TbEr3Br6 in P2/m was studied in HSE (remark: 4f levels left out), where its computed min. direct gap equals 1.30 eV.